Calculated properties

Crystal & Case & Method & Remark & Bader charge of the attacked Al [e] & Bader charge of the leaving O [e] \\
\hline
amorphous Al2O3 & reaction Al-O + HBr → Al-Br + H-O of one molecule with one Al-O bond, at one 1.91 Å bond picked as typical, with the attacked Al bonded to 5 O, and the leaving O to 4 Al at angles of 91°, 92° and 156° to the bond, before the molecule comes & r2SCAN+rVV10 & a learned potential made the glass & 2.50 & -1.68 \\